Formula & Symmetry & Case & Method & Remark & Result \\
\hline
MoPt5 & Cmmm & - & EAM (force field) & without LO-TO splitting & top zone-centre optical mode 177 1/cm \\
Be2Br3I & Cm & - & HSE06+D3 & without LO-TO splitting & top zone-centre optical mode 587 1/cm \\
AgAl5 & P4/mmm & - & DFT-PBEsol & - & theoretical energy gap 0.0 eV \\
Na2AcYTe3S & Pm & - & DFT-r2SCAN & - & hole effective mass (harmonic mean over directions) 0.506 m₀; highest Γ-point phonon frequency of the simulation cell 219.3 1/cm; ΔE_mix vs. P2/m Na2AcYS4 and P2/m Na2AcYTe4 35.95 meV/atom \\
GdInAl3 & I4mm & - & SevenNet-l3i5 (machine-learned potential) & not the ground state & lowest ω_opt(Γ) (< 0 if imaginary) -62.50 1/cm \\
MgCu2SnTe4 & I-4 & - & PET-MAD-S 1.6 (machine-learned potential) & - & bulk modulus B 45 GPa \\
Ca2Pd3Ga & R-3m & - & DFT-PBEsol & - & mean density of states in a window of roughly ±0.2 eV centred on EF 0.397 states/eV per atom; G_VRH 39.27 GPa; VRH Young's modulus 104.0 GPa; elastic stiffness c11 169.2 GPa; elastic stiffness c12 58.83 GPa; elastic stiffness c13 63.55 GPa \\
ScPtPdIn & F-43m & - & DFT-HSE06 & - & mean density of states in a window of roughly ±0.2 eV centred on EF 0.372 states/eV per atom; mean magnitude of the group velocity on the Fermi surface 8.553 10⁵ m/s; G_VRH 43.50 GPa; VRH Young's modulus 118.4 GPa; elastic stiffness c11 168.7 GPa; elastic stiffness c12 128.0 GPa \\
AlO & I4/mmm & - & RPA@r²SCAN & - & E_form -2.7 eV per atom \\
RhCuTe4 & P2/m & at 8 GPa & DFT-HSE06 & - & theoretical energy gap 0.0 eV \\
germanium ditelluride & P-3m1 & at the lattice parameters of SiTe2 & rVV10 & without LO-TO splitting & top zone-centre optical mode 97 1/cm \\
antiperovskite tetramanganese nitride & Pm-3m & under 6 GPa pressure & DFT-HSE06 & - & lowest ω_opt(Γ) (< 0 if imaginary) 203.7 1/cm \\
Sr2AuZn & Amm2 & - & PET-MAD-S 1.6 (machine-learned potential) & - & bulk modulus B 34 GPa \\
MgCuN & P42/mmc & - & MACE-MPA-0 (machine-learned potential) & - & G_VRH 51.70 GPa; VRH Young's modulus 134.0 GPa; elastic stiffness c11 285.6 GPa; elastic stiffness c12 77.04 GPa; elastic stiffness c13 41.10 GPa; elastic stiffness c33 151.7 GPa \\
AgCu2SbTe4 & I-42m & - & SevenNet-l3i5 (machine-learned potential) & - & lowest ω_opt(Γ) (< 0 if imaginary) 29.58 1/cm \\
Hf4Ta2Nb2SiGe3 & C2 & - & DFT-r2SCAN & - & cell volume per atom 18 Å^3/atom \\